First-principles data

[r2SCAN] Ba4InTaO8 [Cmmm]: V/N = 17 Å³ per atom